rev-vdW-DF2 predicts that the (010) surface of monoclinic strontium silver germanide Sr2Ag2Ge (space group C2/c) (8.9 Å thick film) (remark: doubtful: it includes the strain energy of another functional's geometry) has a surface energy per unit area of 0.82 J m⁻². AM05 gives the (11-20) surface of BaSr2Mg2In2 (space group R-3m) (13.0 Å film) (remark: doubtful: it includes the strain energy of another functional's geometry) a surface energy per unit area of 0.72 J m⁻². DFT (r2SCAN) predicts that the (100) surface of tetragonal intermetallic MgPt5Pd2 (space group I4/mmm) (3.9 Å thick film) has a surface energy per unit area of 1.99 J m⁻². r2SCAN+SOC predicts that the (110) surface of tetragonal strontium lead selenide SrPbSe2 (space group P4/mmm) (9.2 Å thick film) (remark: doubtful: it includes the strain energy of another functional's geometry) has a surface energy per unit area of 0.28 J m⁻². DFT (r2SCAN) predicts that the (11-20) surface of hexagonal niobium chromium gallium carbide NbCrGaC (space group P6_3mc) (4.5 Å thick film) has a surface energy per unit area of 2.37 J m⁻². HISS gives the (11-20) surface of rhombohedral intermetallic LaPd2Ga (space group R-3m) (13.1 Å thick film) (remark: doubtful: it includes the strain energy of another functional's geometry) a surface energy per unit area of 1.18 J m⁻². r2SCAN+D3(BJ) predicts that the (001) surface of tetragonal gold indium antimonide Au3InSb2 (space group I4/mmm) (8.6 Å thick film) has a surface energy per unit area of 0.49 J m⁻². rev-vdW-DF2 gives the (001) surface of orthorhombic intermetallic TaPt (space group Pmma) (9.9 Å thick film) (remark: doubtful: it includes the strain energy of another functional's geometry) a surface energy per unit area of 2.73 J m⁻². MACE-MPA-0 (machine-learned potential) gives the (100) surface of Ta8Pd (space group I4/mmm) (9.6 Å film) a surface energy per unit area of 2.78 J m⁻². DFT (PBEsol) gives the (100) surface of SrO3 (space group Aea2) (11.7 Å film) a surface energy per unit area of 0.50 J m⁻². hybrid DFT (HSE06) gives the (010) surface of orthorhombic intermetallic WMo (space group Amm2) (4.4 Å thick film) (remark: doubtful: it includes the strain energy of another functional's geometry) a surface energy per unit area of 3.33 J m⁻². hybrid DFT (HSE06) predicts that the (001) surface of tetragonal lanthanum tantalum oxide LaTaO4 (space group I4_1/a) (11.5 Å thick film) has a surface energy per unit area of 0.73 J m⁻².